Computed values

formula	case	theory	remark	result
Cu on Ni's site in amorphous Ni50Ta50	mean over sites	r2SCAN	not checked against measurements; a learned potential made the glass; only 2 sites gave a value; sites were chosen for an easy hop of the host's atom	dopant–vacancy pair binding energy, adjacent Ni vacancy, positive if attractive -0.09 eV; vacancy exchange barrier with a neighboring Ni vacancy 1.47 eV
Rh on Ni's site in amorphous Ni50Zr50	mean over sites	r2SCAN	not checked against measurements; a learned potential made the glass; only 1 site gave a value; sites were chosen for an easy hop of the host's atom	dopant–vacancy pair binding energy, adjacent Ni vacancy, positive if attractive -0.07 eV; vacancy exchange barrier with a neighboring Ni vacancy 0.52 eV
Al-for-Ni substitution in amorphous Zr₆₁Ni₃₉	avg. over sites	r2SCAN	not checked against measurements; a learned potential made the glass; some hops differ from the host atom's; only 2 sites gave a value; sites were chosen for an easy hop of the host's atom	dopant–vacancy pair binding energy, adjacent Ni vacancy, positive if attractive -0.16 eV